DFT results

trigonal ordered Rb1.5Li0.5ZnF4 (P-3m1, no. 164); r²SCAN shifted to the HSE06 gap; refractive index n (λ → ∞) 1.44; high-frequency relative permittivity 2.06; index of refraction at 589 nm 1.44; long-wavelength birefringence 0.015; birefringence at 589 nm 0.016; Abbe number 93
trigonal PuCuSbH (P3m1, no. 156); r²SCAN shifted to the HSE06 gap; refractive index n (λ → ∞) 4.42; high-frequency relative permittivity 19.6; index of refraction at 589 nm 3.86; long-wavelength birefringence 0.483; birefringence at 589 nm 0.629; direct optical absorption onset E_onset at 1 μm⁻¹ 1.02 eV
monoclinic tin(IV) pyrophosphate (P2_1/c, no. 14); r²SCAN shifted to the HSE06 gap; refractive index n (λ → ∞) 1.59; high-frequency relative permittivity 2.51; index of refraction at 589 nm 1.60; long-wavelength birefringence 0.011; birefringence at 589 nm 0.011; Abbe number 71
monoclinic Ca2MnGeO6 (P2_1/c, no. 14); r²SCAN+U shifted to the HSE06 gap; refractive index n (λ → ∞) 2.26; high-frequency relative permittivity 5.12; index of refraction at 589 nm 2.40; long-wavelength birefringence 0.012; birefringence at 589 nm 0.015; direct optical absorption onset E_onset at 1 μm⁻¹ 3.08 eV
triclinic C13H9IN2O2 (P-1, no. 2); r²SCAN+rVV10 shifted to the HSE06 gap; refractive index n (λ → ∞) 1.93; high-frequency relative permittivity 3.71; index of refraction at 589 nm 2.03; long-wavelength birefringence 0.457; birefringence at 589 nm 0.553; Abbe number 9.7
triclinic FrSb2S4 (P-1, no. 2); r²SCAN+rVV10 shifted to the HSE06 gap; refractive index n (λ → ∞) 2.68; high-frequency relative permittivity 7.18; index of refraction at 589 nm 3.01; long-wavelength birefringence 0.399; birefringence at 589 nm 0.595; direct optical absorption onset E_onset at 1 μm⁻¹ 2.43 eV
trigonal chromium sesquisulfide (P-3, no. 147); r²SCAN shifted to the HSE06 gap; refractive index n (λ → ∞) 3.29; high-frequency relative permittivity 10.8; index of refraction at 589 nm 4.00; long-wavelength birefringence 0.023; birefringence at 589 nm 0.004; direct optical absorption onset E_onset at 1 μm⁻¹ 1.38 eV
orthorhombic CoPt(NH3)4(C2O4)2·4H2O (I222, no. 23); r²SCAN+U+rVV10 shifted to the HSE06 gap; refractive index n (λ → ∞) 1.61; high-frequency relative permittivity 2.59; index of refraction at 589 nm 1.63; long-wavelength birefringence 0.179; birefringence at 589 nm 0.193; Abbe number 44
BaMn2O(PO4)2 (C2); r²SCAN+U shifted to the HSE06 gap; refractive index n (λ → ∞) 1.79; high-frequency relative permittivity 3.22; index of refraction at 589 nm 1.84; long-wavelength birefringence 0.119; birefringence at 589 nm 0.134; Abbe number 23
trigonal calcium metaniobate (P-31m, no. 162); r²SCAN shifted to the HSE06 gap; refractive index n (λ → ∞) 2.08; high-frequency relative permittivity 4.33; index of refraction at 589 nm 2.14; long-wavelength birefringence 0.175; birefringence at 589 nm 0.193; Abbe number 28 [experiment: CaNb2O6 (fersmite, Pbcn): refractive index 2.07 (single crystal, least principal value)]
monoclinic C7H12Cl6N6O6 (C2, no. 5); r²SCAN+rVV10 shifted to the HSE06 gap; refractive index n (λ → ∞) 1.70; high-frequency relative permittivity 2.89; index of refraction at 589 nm 1.72; long-wavelength birefringence 0.169; birefringence at 589 nm 0.179; Abbe number 40
CsCe2Cl6 (P-31m); r²SCAN+U shifted to the HSE06 gap; refractive index n (λ → ∞) 2.10; high-frequency relative permittivity 4.43; index of refraction at 589 nm 1.54; long-wavelength birefringence 1.138; birefringence at 589 nm 0.292; direct optical absorption onset E_onset at 1 μm⁻¹ 0.86 eV